DFT results

MgSO3·6H2O (space group R3); r2SCAN+rVV10; mean Bader charge (Mg): 1.78 e; mean Bader charge (H): 0.64 e; mean Bader charge (S): 2.60 e; mean Bader charge (O): -1.34 e
LuB₆O₉(OH)₃ (space group R3c); DFT (r2SCAN); mean Bader charge (Lu): 2.32 e; mean Bader charge (H): 0.64 e; mean Bader charge (B): 2.44 e; mean Bader charge (O): -1.57 e
Ag₂AuGe (space group F4̄3m); DFT (r2SCAN); mean Bader charge (Ag): 0.12 e; mean Bader charge (Au): -0.46 e; mean Bader charge (Ge): 0.23 e
ZrTaGa (space group Ima2); DFT (r2SCAN); mean Bader charge (Zr): 1.23 e; mean Bader charge (Ta): 0.06 e; mean Bader charge (Ga): -1.30 e
HfTi₂Ni₃PdAs₄ (space group Pm); DFT (r2SCAN); mean Bader charge (Hf): 1.65 e; mean Bader charge (Ti): 1.45 e; mean Bader charge (Ni): -0.20 e; mean Bader charge (Pd): -0.42 e; mean Bader charge (As): -0.89 e
Rb₄CaU₃S₁₂ (space group Im3̄m); r2SCAN+rVV10; mean Bader charge (Rb): 0.85 e; mean Bader charge (Ca): 1.51 e; mean Bader charge (U): 2.17 e; mean Bader charge (S): -0.95 e
BiMnPtO₆ (space group P4₂nm); DFT (r2SCAN); mean Bader charge (Bi): 2.47 e; mean Bader charge (Mn): 1.94 e; mean Bader charge (Pt): 1.68 e; mean Bader charge (O): -1.02 e
BaTeF6 (space group Fdd2); DFT (r2SCAN); mean Bader charge (Ba): 1.76 e; mean Bader charge (Te): 2.79 e; mean Bader charge (F): -0.76 e
Ag₇Nb(SO₄)₆ (space group R3̄); DFT (r2SCAN); mean Bader charge (Ag): 0.79 e; mean Bader charge (Nb): 2.96 e; mean Bader charge (S): 4.05 e; mean Bader charge (O): -1.37 e
La₄SiSe₂S (space group P2/m); r2SCAN+rVV10; mean Bader charge (La): 1.58 e; mean Bader charge (Si): -1.93 e; mean Bader charge (Se): -1.43 e; mean Bader charge (S): -1.52 e
Rb₂ThPuS₄ (space group P2/m); r2SCAN+rVV10; mean Bader charge (Rb): 0.78 e; mean Bader charge (Th): 2.27 e; mean Bader charge (Pu): 1.63 e; mean Bader charge (S): -1.37 e
Hg₃HfO₂F₆ (space group R3̄m); r2SCAN+rVV10; mean Bader charge (Hg): 1.18 e; mean Bader charge (Hf): 2.88 e; mean Bader charge (O): -0.93 e; mean Bader charge (F): -0.76 e